DFT results

Within rev-vdW-DF2, the reaction Ru(PhEt)(chd)(g) + 5/2 CH3OH(g) → Ru(s) + 7 C2H4(g) + 5/2 CO(g) (PhEt: ethylbenzene, chd: 1,3-cyclohexadiene) (remark: this method missed its lab check, putting depositions too far uphill) is found to have an electronic reaction energy of 5.58 eV, a reaction free energy with each gas at 1 bar (200 °C) of 0.14 eV, a reaction free energy with each gas at 1 bar (300 °C) of -0.86 eV and a reaction free energy with each gas at 1 bar (400 °C) of -1.85 eV.
Within ωB97M-V//ωB97X-D3(BJ), gaseous Nb(O)Me2 (name: dimethyloxoniobium) (remark: not checked against measurements) is found to have a vertical ionization energy of 7.61 eV, an adiabatic ionization energy of 7.37 eV and a vertical electron affinity of 0.79 eV.